formula  space group  functional  electrical conductivity per relaxation time σ/τ of the undoped material at 300 K [×10¹⁸ per Ω m s]  electrical conductivity per relaxation time σ/τ of the undoped material at 600 K [×10¹⁸ per Ω m s]  electrical conductivity per relaxation time σ/τ of the undoped material at 900 K [×10¹⁸ per Ω m s]
Te₃Se₄  C2/m  HSE06 with spin–orbit coupling  98  95  92